Simulation summary

Q: What does harmonic transition-state theory on optB88-vdW//rev-vdW-DF2 give for the reaction COH* → OH* + C* on Mo(110) (remark: the same calculation in rev-vdW-DF2 missed its lab check on barriers)?
A: The log10 of the forward rate constant in s⁻¹ (200 °C) is 5.5, the log10 of the forward rate constant in s⁻¹ (300 °C) is 6.7, the log10 of the forward rate constant in s⁻¹ (400 °C) is 7.6 and the log10 of the backward rate constant in s⁻¹ (300 °C, per site at unit coverages) is -5.6.

Q: What does LAK with a full core hole on r2SCAN geometries give for an O atom (neighbours Zn at 1.91 Å (which has 3 O), Zn at 1.96 Å (4 O), Zn at 1.98 Å (4 O), Zn at 2.02 Å (4 O); 2.9 Å from the defect) at an O vacancy (charge +2; the missing O was bonded to 1 In, 1 Ga and 1 Zn; nearest metals In at 2.2 Å, Zn at 2.3 Å, Ga at 2.8 Å, Zn at 3.1 Å and Zn at 3.4 Å) in amorphous multicomponent oxide with In, Ga and Zn cations in a mole ratio of 1:1:4 (1 eV broadening, energies calibrated against the measured ZnO peak) (remark: such values missed their lab check; a learned potential made the glass)?
A: The onset of the O K-edge absorption (where the cross-section reaches 0.25 Mb) is 532.06 eV, the centroid of the O K-edge absorption (over 528 to 548 eV) is 538.37 eV, the peak energy of the O K-edge absorption (1st of 3 peaks) is 535.8 eV, the peak energy of the O K-edge absorption (2nd of 3 peaks) is 540.0 eV and the peak energy of the O K-edge absorption (3rd of 3 peaks) is 544.7 eV.

Q: What does rev-vdW-DF2//r2SCAN+rVV10 give for the removal of one surface atom as InBr(g) on initially bare InP(110) surface at HBr coverage of 0.7 nm⁻² (1.47 nm² supercell) (remark: not checked against measurements; an upper bound)?
A: The removal energy (at the easiest site found, with any ligands taken from the surface) is 2.24 eV.

Task: estimate the HSE06-D3(BJ)//r2SCAN+rVV10 result for the reaction 2 N (adatoms) → N2(g) (desorption of a group V dimer) at two adatoms in neighbouring hollows (bare N and bare N) on clean GaN(0001) with N adatoms (not counting the cost of moving one adatom there from the 2×2 pattern, 1.05 nm² cell) (remark: not checked against measurements).
Answer: reaction energy (to the separated products) 0.13 eV

Task: estimate the LAK on r2SCAN geometries result for an O atom (bonded to 1 Ga and 2 Zn; 2.78 Å from the defect) at an O vacancy (charge +2; the missing O was bonded to 2 In, 1 Ga and 1 Zn; nearest metals In at 2.4 Å, In at 2.5 Å, Zn at 2.6 Å, Ga at 2.8 Å and Zn at 2.9 Å) in amorphous In-Ga-Zn oxide (In:Ga:Zn = 2:1:3) (remark: such values missed their lab check; a learned potential made the glass).
Answer: quadrupole coupling C_Q of ¹⁷O 4.48 MHz

Task: estimate the ωB97M-V//ωB97X-D3(BJ) result for the electron-induced heterolytic cleavage WCl₄ → WCl₃⁺ + Cl⁻ in the gas phase (remark: not checked against measurements; a ground state's spin is unsure).
Answer: thermochemical threshold energy at 0 K 8.52 eV

Q: What does ωB97M-V//r2SCAN+rVV10 with a CCSD(T) cluster correction give for the reaction SiMe3(NMe2) → SiMe3* + NMe2* (opening one of the surface's Si-O bonds; SiMe3(NMe2) = (dimethylamino)trimethylsilane) on amorphous SiO₂ after drying, with exposed, strained Si and a free OH coverage of 1.4 per nm² (surface cell area 1.45 nm²) (remark: not checked against measurements; one patch of a glass that a learned potential made; the slab has a lower form)?
A: The reaction energy (from the separated reactants to the adsorbed products) is -3.65 eV.

Task: estimate the PBE0-D3(BJ)/SMD//B3LYP-D4 result for Si–N bond scission by aqueous HF/HCl in the SiN_x model cluster Si(NHSiH₃)₂F-NHSiH₃ (3 extra explicit H2O, [preassociated etchant] = 1 M, associative mechanism) (remark: this method missed its lab check; in ωB97M-V/SMD it lies below a neighboring minimum, so is no barrier from that side).
Answer: Gibbs energy of the fourth transition state relative to the separated reactants (H transfer, 25 °C) -25.8 kJ/mol